Simulation summary

With HISS, we obtain for Sr2Rh(1 1 1) in Fm-3m (8.3 Å film) (remark: doubtful: it includes the strain energy of another functional's geometry) a surface energy of 0.38 J/m².
With r2SCAN+rVV10, we obtain for the (111) surface of Ca2Rh6B in Fm-3m (9.3 Å film) a surface energy of 1.87 J/m².
Calculations on CoCu(11-20) in R-3m (6.2 Å film) with HSE06 hybrid DFT (remark: doubtful: it includes the strain energy of another functional's geometry) yield a surface energy of 1.52 J/m².
With DFT-LDA, we obtain for the (110) surface of ScHfN2 in P4/mmm (11.2 Å film) (remark: doubtful: it includes the strain energy of another functional's geometry) a surface energy of 1.97 J/m².
With r2SCAN+SOC, we obtain for MgRuGa(1 0 0) in Amm2 (6.3 Å film) (remark: doubtful: it includes the strain energy of another functional's geometry) a surface energy of 1.44 J/m².
With LDA (VWN), we obtain for the (100) surface of MgPd2 in Pnma (10.9 Å film) (remark: doubtful: it includes the strain energy of another functional's geometry) a surface energy of 1.76 J/m².
With HISS, we obtain for the (110) surface of Al2PAs in I-42d (7.9 Å film) (remark: doubtful: it includes the strain energy of another functional's geometry) a surface energy of 0.97 J/m².
With r2SCAN+D3(BJ), we obtain for Ba2MgO3(0 0 1) in C2/c (12.5 Å film) a surface energy of 0.95 J/m².
Calculations on RhPdZnGa(1 1 0) in P4mm (10.7 Å film) with SevenNet-l3i5 (machine-learned potential) yield a surface energy of 1.13 J/m².
With SevenNet-l3i5 (machine-learned potential), we obtain for USi(0 1 0) in Pnma (3.5 Å film) a surface energy of 1.19 J/m².
Calculations on Ti3Ag(1 0 0) in P4/nmm (8.6 Å film) with HSE06 hybrid DFT (remark: doubtful: it includes the strain energy of another functional's geometry) yield a surface energy of 1.85 J/m².
Calculations on WAlO4(0 1 0) in Cmmm (13.3 Å film) with HSE06 hybrid DFT (remark: doubtful: it includes the strain energy of another functional's geometry) yield a surface energy of 0.84 J/m².
Calculations on GdZnAsO(1 0 0) in P4/nmm (3.9 Å film) with r2SCAN meta-GGA yield a surface energy of 0.85 J/m².
With DFT (PBEsol), we obtain for Sc2Rh6B(1 1 1) in Fm-3m (9.1 Å film) a surface energy of 2.39 J/m².
Calculations on the (10-11) surface of NiSn in P6/mmm (8.3 Å film) with r2SCAN meta-GGA yield a surface energy of 1.19 J/m².
Calculations on Ag3Cd2BiO6(0 1 0) in C2/m (10.1 Å film) with MACE-MPA-0 (machine-learned potential) yield a surface energy of 0.49 J/m².
Calculations on MnNi3Ga2(10-10) in P-3m1 (7.0 Å film) with DFT (PBEsol) yield a surface energy of 1.93 J/m².
With GAM, we obtain for Ba2Rh2Zn(11-20) in R-3m (8.9 Å film) (remark: doubtful: it includes the strain energy of another functional's geometry) a surface energy of 0.51 J/m².
Calculations on Sr2Pt2Pd2P3(1 0 0) in I-4m2 (8.3 Å film) with PET-MAD-S 1.6 (machine-learned potential) yield a surface energy of 1.20 J/m².
Calculations on Mg2Pd(1 0 1) in I4/mcm (8.4 Å film) with HSE06 hybrid DFT (remark: doubtful: it includes the strain energy of another functional's geometry) yield a surface energy of 1.03 J/m².
With PET-OMat-S (machine-learned potential), we obtain for ScRhAu2(1 0 0) in I-4m2 (8.1 Å film) a surface energy of 1.42 J/m².
With SevenNet-0 (machine-learned potential), we obtain for V3Cr2(0 0 1) in I4/mmm (14.5 Å film) a surface energy of 2.93 J/m².
With TM, we obtain for the (010) surface of CrIrNi in P21/m (4.2 Å film) (remark: doubtful: it includes the strain energy of another functional's geometry) a surface energy of 2.91 J/m².
With DFT (PBEsol), we obtain for Cu2SiSe3(1 0 0) in Imm2 (11.7 Å film) a surface energy of 0.23 J/m².
With DFT-LDA, we obtain for Ca4IrZn(0 0 1) in C2/c (8.2 Å film) a surface energy of 1.14 J/m².
Calculations on Nb3WCN3(11-20) in P3m1 (4.4 Å film) with DFT (PBEsol) yield a surface energy of 3.37 J/m².
With HSE06 hybrid DFT, we obtain for the (1 1 1) face of ceria (CeO2) in Fm-3m (6.2 Å film) a surface energy of 0.78 J/m². As measured, CeO2 (Fm-3m) has a mean surface energy of 1.16 J/m² (surface enthalpy, anhydrous surface, averaged over facets, calorimetry on nanoparticles).
Calculations on RhAl4Ge(1 1 0) in I4_1/amd (8.4 Å film) with DFT-LDA (remark: doubtful: it includes the strain energy of another functional's geometry) yield a surface energy of 1.37 J/m².
With vdW-DF-C09, we obtain for CrRh2(1 0 1) in I4/mmm (12.9 Å film) (remark: doubtful: it includes the strain energy of another functional's geometry) a surface energy of 3.17 J/m².
Calculations on BaNiCu2(11-20) in R3m (10.4 Å film) with SevenNet-0 (machine-learned potential) yield a surface energy of 0.78 J/m².
With MACE-MPA-0 (machine-learned potential), we obtain for the (0001) surface of alpha-quartz SiO2 in P3221 (5.5 Å film) a surface energy of 2.20 J/m². In experiments on SiO2 (quartz, P3121), the mean surface energy is 0.78 J/m² (powder).
Calculations on Li2ZrF6(10-11) in P-31m (12.6 Å film) with DFT-LDA (remark: doubtful: it includes the strain energy of another functional's geometry) yield a surface energy of 0.61 J/m².